amorphous InGaZnO$_{4}$ with a low mass density of 5.24 g cm⁻³, In atom (neighbours O at 2.11, 2.15, 2.33 and 2.34 Å; nearest metal Ga at 2.95 Å; 1.94 Å from the defect) with the most spin in its sphere at an O vacancy (charge +1; the missing O was bonded to 1 In, 1 Ga and 2 Zn; nearest metals In at 1.9 Å, Zn at 2.3 Å, Zn at 2.4 Å, Ga at 2.7 Å and Zn at 3.6 Å)
functional: r2SCAN meta-GGA
remark: not checked against measurements; a learned potential made the glass; this method's Ga and In couplings were 30 to 70% too small in two measured radicals; the isotropic part lacks core polarization; this form is never the stable one in HSE06
¹¹⁵In isotropic hyperfine coupling constant: 5544 MHz
¹¹⁵In hyperfine coupling tensor principal component (smallest in magnitude): 5461 MHz
principal ¹¹⁵In hyperfine coupling constant of intermediate magnitude: 5468 MHz
A$_{max}$(¹¹⁵In) (hyperfine principal value of largest magnitude): 5702 MHz